formula, case, method, remark, result
B- and P-doped silica glass with B:P:Si = 3:2:14 (simulated as Si28B6P4O75), "one HCl molecule, at one cell's lowest site, centred 3.07 Å from the nearest atom of the undisturbed glass, closest contact H to O 1.88 Å, at rest", r2SCAN+rVV10, "the glass is a bond-switching model; for the intact gas, which may also react with the glass", Bader charge q_mol of the molecule 0.00 e; bond length r of the molecule 1.295 angstrom; largest single-atom displacement of the glass network 0.10 angstrom; distortion energy of the glass matrix 0.05 eV
SiO2 in non-crystalline form, "one Cl2 molecule, at one cell's bottleneck, in a ring of 8 Si and 8 O atoms, centred 2.08 Å from the nearest atom of the undisturbed glass, closest contact Cl to O 2.78 Å, at the transition state", r2SCAN+rVV10, a learned potential made the glass, Bader charge q_mol of the molecule 0.02 e; bond length r of the molecule 1.983 angstrom; largest single-atom displacement of the glass network 0.68 angstrom; distortion energy of the glass matrix 0.81 eV
porous organosilica glass (SiCOH) with Me/Si = 2/3 (simulation cell: Si27C18O45H54), "one N2 molecule, at one cell's bottleneck, centred 2.82 Å from the nearest atom of the undisturbed glass, closest contact N to H 2.87 Å, at the transition state", r2SCAN+rVV10, "the glass is a bond-switching model; a lower path may be missing; the top is approximate, as no saddle converged", Bader charge q_mol of the molecule -0.01 e; bond length r of the molecule 1.112 angstrom; largest single-atom displacement of the glass network 0.11 angstrom; distortion energy of the glass matrix 0.00 eV
"amorphous Si30B8O72 (borosilicate glass, 4 B : 15 Si)", "one H2 molecule, at one cell's lowest site, centred 2.98 Å from the nearest atom of the undisturbed glass, closest contact H to O 2.68 Å, at rest", r2SCAN+rVV10, the glass is a bond-switching model, Bader charge q_mol of the molecule 0.00 e; bond length r of the molecule 0.746 angstrom; largest single-atom displacement of the glass network 0.06 angstrom; distortion energy of the glass matrix 0.00 eV
"hydrogenated amorphous silicon carbonitride (a-SiCN:H, 39 at.% H, Si36N22C28H54 cell)", "one N2 molecule, at one cell's lowest site, centred 2.17 Å from the nearest atom of the undisturbed glass, closest contact N to H 2.57 Å, at rest", r2SCAN+rVV10, the glass is a bond-switching model, Bader charge q_mol of the molecule -0.03 e; bond length r of the molecule 1.112 angstrom; largest single-atom displacement of the glass network 0.58 angstrom; distortion energy of the glass matrix 0.06 eV
amorphous silicon oxycarbide with 9% C and no H (modelled as Si42C10O64), "one NO molecule, at one cell's lowest site, centred 3.12 Å from the nearest atom of the undisturbed glass, closest contact N to O 2.96 Å, at rest", r2SCAN+rVV10, the glass is a bond-switching model; the search can miss sites where the gas takes an electron or reacts, Bader charge q_mol of the molecule 0.00 e; guest-to-free-molecule spin moment ratio 0.97; bond length r of the molecule 1.164 angstrom; largest single-atom displacement of the glass network 0.02 angstrom; distortion energy of the glass matrix 0.01 eV
amorphous SiOCN with 11% H (modelled as Si40O40N18C10H14), "one HF molecule, at one cell's lowest site, centred 1.73 Å from the nearest atom of the undisturbed glass, closest contact H to N 1.68 Å, at rest", r2SCAN+rVV10, "the glass is a bond-switching model; for the intact gas, which may also react with the glass", Bader charge q_mol of the molecule -0.07 e; bond length r of the molecule 0.979 angstrom; largest single-atom displacement of the glass network 0.43 angstrom; distortion energy of the glass matrix 0.08 eV
organosilicate glass (SiCOH) with one methyl group to each Si (modelled as Si22C22O33H66), "one CH4 molecule, at one cell's bottleneck, centred 2.01 Å from the nearest atom of the undisturbed glass, closest contact H to H 2.11 Å, at the transition state", r2SCAN+rVV10, "the glass is a bond-switching model; what the saddle joins is unconfirmed; a lower path may be missing; the top is approximate, as no saddle converged", Bader charge q_mol of the molecule 0.00 e; bond length (maximum over the molecule's bonds) 1.092 angstrom; largest single-atom displacement of the glass network 2.16 angstrom; distortion energy of the glass matrix 0.18 eV; strain energy remaining after removal of the gas 0.09 eV
phosphosilicate glass with one P to eight Si (modelled as Si32P4O74), "one CO2 molecule, at one cell's lowest site, centred 2.78 Å from the nearest atom of the undisturbed glass, closest contact C to O 2.82 Å, at rest", r2SCAN+rVV10, the glass is a bond-switching model, Bader charge q_mol of the molecule -0.01 e; bond length (maximum over the molecule's bonds) 1.170 angstrom; largest single-atom displacement of the glass network 0.06 angstrom; distortion energy of the glass matrix 0.01 eV
hydrogenated amorphous silicon nitride (SiN:H) with 20% H (modelled as Si44N62H26), "one CO molecule, at one cell's lowest site, centred 2.11 Å from the nearest atom of the undisturbed glass, closest contact C to H 2.05 Å, at rest", r2SCAN+rVV10, "the glass is a bond-switching model; for the intact gas, which may also react with the glass", Bader charge q_mol of the molecule -0.08 e; bond length r of the molecule 1.142 angstrom; largest single-atom displacement of the glass network 0.34 angstrom; distortion energy of the glass matrix 0.15 eV
OSG (SiCOH) with a Si-CH2-Si to Si-O-Si ratio of 1:3 (Si32C16O48H32 cell), "one CO molecule, at one cell's lowest site, centred 3.36 Å from the nearest atom of the undisturbed glass, closest contact C to H 2.92 Å, at rest", r2SCAN+rVV10, the glass is a bond-switching model, Bader charge q_mol of the molecule 0.00 e; bond length r of the molecule 1.136 angstrom; largest single-atom displacement of the glass network 0.04 angstrom; distortion energy of the glass matrix 0.00 eV
"hydrogenated amorphous silicon carbide (a-SiC:H, 42 at.% H, Si40C44H60 cell)", "one NH3 molecule, at one cell's bottleneck, centred 1.47 Å from the nearest atom of the undisturbed glass, closest contact H to H 1.58 Å, at the transition state", r2SCAN+rVV10, the glass is a bond-switching model; a lower path may be missing, Bader charge q_mol of the molecule 0.00 e; bond length (maximum over the molecule's bonds) 1.021 angstrom; largest single-atom displacement of the glass network 0.82 angstrom; distortion energy of the glass matrix 1.08 eV